Calculated properties

According to hybrid DFT (HSE06), Y$_3$AsS$_3$ (space group I4$_1$32, cubic) has a calculated least direct gap of 1.35 eV and a calculated band gap with spin-orbit coupling of 1.27 eV.